Q: What does r2SCAN+rVV10 give for one NO molecule in methylated silica glass (SiCOH) with three Si atoms for every two methyl groups (simulation cell Si27C18O45H54) (most stable site in a single supercell, center 2.71 Å from the nearest unperturbed host atom, shortest guest–host distance d(O–H) = 2.61 Å, static) (remark: the glass is a bond-switching model; the search can miss sites where the gas takes an electron or reacts)?
A: The maximum guest harmonic frequency in the frozen-host approximation is 1980 cm^-1, the 2nd highest harmonic eigenfrequency of the guest with the glass immobilised is 130 cm^-1, the 3rd largest harmonic wavenumber of the guest species with the host immobilized is 110 cm^-1, the harmonic vibrational frequency of the guest's 4th highest mode with the glass atoms frozen is 80 cm^-1, the harmonic vibrational frequency of the guest's 5th highest mode with the glass atoms frozen is 70 cm^-1 and the harmonic vibrational frequency of the guest's 6th highest mode with the glass atoms frozen is 70 cm^-1.

Q: What does r2SCAN-D4/SMD//B3LYP-D4 give for the ZrF3-NHZr(OH)3 + H2O2 reaction (aq, Zr–N cleavage, O–O retained, cluster model of oxidized Zr nitride surface) (3 additional explicit water molecules, 1 M etchant, pathway in which the metal first binds the incoming group) (remark: this method missed its lab check; in ωB97M-V/SMD it lies below a neighboring minimum, so is no barrier from that side; includes the metal's uptake of water; the metal may hold too few waters; forms with a further bridge, which can be much lower, were left out)?
A: The ΔG of TS2 vs. separated reactants (H transfer, 25 °C) is -159.3 kJ mol⁻¹.

Q: What does r²SCAN give for zinc substituted for copper at the (101)[010] symmetrical tilt grain boundary in theta-CuAl2 (1 solute atom per 0.92 nm²) (remark: not checked against measurements; a lower structure of the clean boundary exists)?
A: The impurity segregation energy at the most favourable site with respect to a substitutional lattice site in bulk CuAl2 (negative = exothermic) is -0.02 eV.

Task: estimate the r²SCAN result for an In atom (bonded to 6 O; 3.86 Å from the defect) at an O vacancy (charge +2; the missing O was bonded to 3 In; nearest metals In at 2.1 Å, In at 2.5 Å, In at 3.3 Å, In at 3.4 Å and In at 3.5 Å) in In2O3 with an amorphous structure (remark: such values missed their lab check, which had only other elements; a learned potential made the glass; includes a lasting rearrangement of the glass).
Answer: ¹¹⁵In quadrupolar coupling constant C_Q 166 MHz and EFG asymmetry parameter η 0.52

Task: estimate the DD-r2SCAN + one-dimensional multiphonon theory with HSE06 coupling result for a vacancy of C next to a vacancy of C in 4H-SiC (P63mc) (on the quasi-cubic site of C and the quasi-cubic site of C, net spin 0 μB at charge 0 and 1 μB at charge -1) (remark: from an extrapolated curve; such values missed their lab check badly, and real capture can be far faster).
Answer: electron capture cross-section σn at 300 K via direct multiphonon emission, defect charge q = 0 before capture 5.7e-17 cm²

Q: What does harmonic transition-state theory on rev-vdW-DF2 give for Hf(NH2)Cl* → Hf(NH)Cl* + H* on Hf/N-terminated HfN(100) (remark: this method missed its lab check on barriers; the program warned about an electronic state; the barrier may be too low, as DFT didn't follow the whole path)?
A: The log10(k1/s⁻¹), forward step, T = 200 °C is 5.8, the log10(k1/s⁻¹), forward step, T = 300 °C is 7.1, the log10(k1/s⁻¹), forward step, T = 400 °C is 8.0 and the log10 of the site-normalized backward rate constant in s⁻¹ at unit coverages, 300 °C is 3.0.

Task: estimate the r2SCAN on r2SCAN+rVV10 geometries result for a Si atom (in C4H12NSi; bonded to 2 H and N, and to O of the surface) of the adsorbed product of the step O-H* + SiH2(NHtBu)2 → O-SiH2(NHtBu)* + tBuNH2 on amorphous SiO2 surface with OH at an areal density of 4.1 nm⁻² (coverage 0.69 × 10¹⁴ cm⁻²) (remark: one small patch, and a learned potential made the glass; the surface is metastable, as it has a lower form; the product may have lower forms).
Answer: Bader atomic charge q(Si) in the electronic ground state 2.89 e, final-state Bader charge of Si, including the core-hole charge 2.56 e and ΔN_Bader of the adsorbate (core-hole state minus ground state, overestimates charge transfer) 0.23

Q: What does r2SCAN+rVV10 give for Ir(111)-supported Ag4 cluster (most stable 3D or vertical isomer)?
A: The shortest Ag-Ag distance in the cluster is 2.72 Å, the shortest bond length to surface Ir is 2.73 Å, the Σq_Bader over the cluster atoms is 0.47 e, the cluster net spin magnetic moment from Hirshfeld analysis is 0.0 μB and the cluster adhesion energy referenced to the unrelaxed gas-phase cluster in its supported shape (positive means bound) is 7.53 eV.

Task: estimate the scalar-relativistic Hartree-Fock result for a pair of neutral He and Si atoms in vacuum (zero of energy at infinitely separated atoms, lowest electronic state obtained) (remark: not checked against measurements).
Answer: pair potential V(r) at r = 1.2 Å 3.775 eV, pair potential V(r) at r = 1.3 Å 2.586 eV, pair potential V(r) at r = 1.4 Å 1.843 eV, pair potential V(r) at r = 1.5 Å 1.357 eV, pair potential V(r) at r = 1.6 Å 1.022 eV and pair potential V(r) at r = 1.8 Å 0.598 eV

Task: estimate the LAK on r2SCAN geometries result for an In atom (bonded to 5 O; to 6 O without the defect; 2.47 Å from the defect) at an O vacancy holding two H (charge +2; as one H on metal and a hydroxyl; the missing O was bonded to 2 In, 1 Ga and 1 Zn; nearest metals Ga at 1.9 Å, Zn at 2.1 Å, In at 2.3 Å, In at 2.5 Å and Zn at 3.3 Å) in amorphous InGaZnO4 cooled from the melt at 3 K/ps (remark: such values missed their lab check, which had only other elements; a learned potential made the glass).
Answer: ¹¹⁵In quadrupolar coupling constant C_Q -255 MHz

Task: estimate the r2SCAN + T-matrix and Boltzmann transport result for a Zn-on-Be substitution (Zn_Be) in wurtzite BeO (P6_3mc, no. 186) (charge state 0, defect concentration 1×10²⁰ cm⁻³, orientational average) (remark: this method missed its lab check).
Answer: κL (300 K, defect mass perturbation only) 192 W/m·K and lattice thermal conductivity κL at 300 K including only the force-constant perturbation of the defect 228 W/m·K

Q: What does B2GP-PLYP-D3(BJ)//ωB97X-D3(BJ) give for the gas-phase DI process e⁻ + SeH(NH2) → 2e⁻ + SeH⁺ + NH2 (remark: not checked against measurements)?
A: The thermochemical reaction threshold ΔE(0 K) is 11.99 eV.